Computed values

At the PET-OMat-S (machine-learned potential) level, ordered Hg$_{0.2}$Zn$_{0.8}$Te (I-4) shows a shear modulus (Hill average) of 19.26 GPa, a Young's modulus (Hill average) of 49.94 GPa, an elastic constant C11 of 62.00 GPa, an elastic constant C12 of 27.72 GPa, an elastic constant C13 of 32.95 GPa and an elastic constant C33 of 56.37 GPa.
According to DFT (PBEsol), Si$_2$CGe (P3m1) ((0001) in-plane biaxial strain of +1.5%) has a density of states within about 0.4 eV of the Fermi level of 0.168 states/eV per atom.